Computed values

compound, symmetry, method, volume [Å^3/atom]
CoIr7Ge8 (cobalt iridium germanide), "R3, rhombohedral", PBEsol, 14.1
CuInGeSe4, "C2, monoclinic", r²SCAN, 25.7
CaB4, Pnma, vdW-DF2, 10.1
CaMgYZn, F-43m, r²SCAN+SOC, 25.9
Hf-Zr-Ni compound Hf2ZrNi, "P4/mmm, tetragonal", r²SCAN, 19.0
Cd2Zn2S3Se, Cm, HSE06, 23.4
LiCo2Si, Fm-3m, PET-OMat-S (machine-learned potential), 10.2
Lu-Ir-Al compound LuIrAl, "P-62m, hexagonal", r²SCAN, 18.2
Ca-Y-Ag compound CaY2Ag6, "P6/mmm, hexagonal", PBEsol, 21.4
NaLuSe2 (sodium lutetium selenide), "R-3m, rhombohedral", r²SCAN, 24.5
Ta-Ir-Cu-Ni compound TaIrCuNi3, "R3m, rhombohedral", HSE06, 12.1
Mg6Se2STe3, P31m, HSE06, 29.1